LDA on r²SCAN+rVV10 geometries run on isolated slab with 6 metal-atom layers built from bulk P42/nmc Hf₀.₅Zr₀.₅O₂ in the (101) orientation, indexed on a 3.6 × 3.6 × 5.2 Å cell, Hf and Zr in alternate planes, with 2 H2O taken up on each face, doped with 1 Sr for Hf and 1 O vacancy per 45 Å² cell, dopants in the second cation layer at the face with the higher vacuum level before doping (remark: the same calculation in r2SCAN+rVV10 missed its lab check; includes a lasting rearrangement of the host) finished: energy of segregation from the centre of the film (negative if favourable) = -0.497 eV per Sr